Simulation summary

Compound; Space group; Functional; Remark; Result
BaTeF6; P21/c; hybrid DFT (HSE06); -; "calculated direct gap E_g^dir 6.65 eV; calculated band gap in the presence of spin-orbit coupling 6.50 eV; calculated smallest direct gap including spin–orbit coupling (SOC) 6.50 eV"
monoclinic C14H12Cl4Sn; C2/c; r2SCAN+rVV10; -; "calculated direct gap E_g^dir 3.36 eV; calculated band gap in the presence of spin-orbit coupling 3.06 eV"
orthorhombic LaLiTe2; Pmmn; hybrid DFT (HSE06); -; "calculated direct gap E_g^dir 1.33 eV; calculated band gap in the presence of spin-orbit coupling 1.11 eV; calculated smallest direct gap including spin–orbit coupling (SOC) 1.16 eV"
rhombohedral GaNaFr2F6; R-3m; DFT (r2SCAN); -; "calculated direct gap E_g^dir 6.87 eV; calculated band gap in the presence of spin-orbit coupling 6.46 eV; calculated smallest direct gap including spin–orbit coupling (SOC) 6.46 eV"
tetragonal TcBa2O4; I4/mmm; DFT (r2SCAN); -; calculated direct gap E_g^dir 1.80 eV
orthorhombic LiEr2S2O8F3; Pbcn; hybrid DFT (HSE06); 4f levels left out; calculated direct gap E_g^dir 8.22 eV
rhombohedral TaRb3Po3Se; R3m; hybrid DFT (HSE06); -; "calculated direct gap E_g^dir 1.80 eV; calculated band gap in the presence of spin-orbit coupling 1.39 eV; calculated smallest direct gap including spin–orbit coupling (SOC) 1.39 eV"
rhombohedral Mn3CrP6O24; R3; hybrid DFT (HSE06); -; calculated direct gap E_g^dir 1.04 eV